First-principles data

CsRbH2I4 (space group No. 97) was studied in MS0, where its me* equals 0.71 m₀.
Within DFT-r2SCAN, MgRhN (space group No. 123) is found to have a unit-cell parameter a of 3.089 Å, a c lattice constant of 3.841 Å, a calculated density of 6.398 g/cm^3, a nearest-neighbor distance averaged over all atoms of 2.009 Å and an average distance between Mg and its 4 nearest neighbours of 2.184 Å.
Within DFT-PBEsol, Ag2BiAsO6 (space group No. 5) is found to have a bulk modulus B0 of 95 GPa.
Within MACE-MPA-0+D3(BJ) (machine-learned potential), KNaAu2Se2 (space group Amm2) (remark: doubtful: it relaxed to a cell whose proportions differ from the given one's by over 8%) is found to have an atomic volume of 27 A^3/atom.
Within DFT-r2SCAN, Ta5MoN6 (space group No. 174) is found to have an electron-phonon resistivity at 300 K of 67 μΩ-cm.
MgCd2S2Te (space group No. 156) was studied in DFT-PBEsol, where its elastic stiffness coefficient c44 equals 12.38 GPa, its Poisson's ratio (Voigt–Reuss–Hill average) equals 0.360, its polycrystalline longitudinal sound velocity equals 3.978 km/s, its polycrystalline shear wave velocity equals 1.859 km/s and its elastic-constant Debye temperature TD equals 207.6 K.
Within DFT (LDA), TiWN (space group No. 157) is found to have a calculated band-gap energy of 0.0 eV.
CuAgAl2O4 (space group No. 82) was studied in DFT-r2SCAN, where its formation energy from the elements equals -2.1 eV per atom.
Within r2SCANh, In4As2NP (space group Cm) is found to have a calculated direct gap Eg,dir of 0.196 eV.
Li2AgBiBr6 (space group R3) (on the lattice of Li2AgBiCl6) was studied in DFT-r2SCAN, where its nearest-neighbor distance averaged over all atoms equals 2.578 Å and its average distance from the Br site to its 4 nearest neighbors equals 2.696 Å.
Within TPSSh, orthorhombic CuGeO3 (space group Pmma) (remark: not the ground state) is found to have a largest on-site spin moment of 0.702 Bohr magnetons.
CaMgCu (space group No. 107) was studied in HSE12s, where its atomic volume equals 24 A^3/atom.
Within HSE06+D3(BJ), Rh3P3I4Cl2 (space group No. 8) is found to have a calculated band-gap energy of 1.1 eV.
PdPbS4 (space group C2/m) was studied in DFT (LDA) (remark: without LO-TO splitting), where its ω_max(Γ) equals 320 cm-1.
Sc2SiGeSe6 (space group No. 146) (biaxially strained by -1.5% in the (0001) plane) was studied in r2SCAN+D3(BJ), where its wavenumber of the lowest-lying optical phonon at the Brillouin zone centre (negative if imaginary) equals 82.00 cm-1.
Within DFT-r2SCAN, LuScCu2O2Te2 (space group P4mm) is found to have a wavenumber of the lowest-lying optical phonon at the Brillouin zone centre (negative if imaginary) of 44.02 cm-1.